crystal & case & functional & remark & ¹⁷O quadrupole coupling C_Q (eQV_zz/h) [MHz] \\
\hline
InGaZnO$_{4}$ quenched into the amorphous state at 270 K ps⁻¹ & O atom (bonded to 2 In and 2 Zn at 1.99 to 2.12 Å), non-defective cell, melt-quench realization 6 & LAK on r²SCAN geometries & such values missed their lab check; a learned potential made the glass; the sign means little, as η is near 1 & -2.47 \\